Computed values

NbW2Mo (space group F-43m, No. 216), (110) surface, 4.5 Å slab; r²SCAN; vacuum work function 4.4 eV